First-principles data

When MnSbPoO$_{6}$ [Cc] is calculated with r2SCAN+U, the ⟨V$_{Bader}$⟩(Mn) is 7.8 Å3, the ⟨V$_{Bader}$⟩(Sb) is 9.0 Å3, the ⟨V$_{Bader}$⟩(Po) is 16.0 Å3 and the ⟨V$_{Bader}$⟩(O) is 13.4 Å3.
We ran r²SCAN on LaZrS$_{3}$ [Cmcm] and found that its ε′(633 nm) is 3.2 and its ε$_{2}$ at 633 nm is 3.5.
When La3Ir4P4 [Immm] is calculated with r²SCAN, the R(450 nm) is 43 %, the R(550 nm) is 46 %, the R(633 nm) is 44 % and the R(650 nm) is 44 %.
We ran r²SCAN on Nb$_{2}$PdSn [P2$_{1}$/m] and found that its minimum Pd–Sn interatomic distance is 2.75 angstrom and its nearest-neighbour Nb–Nb distance is 2.82 angstrom.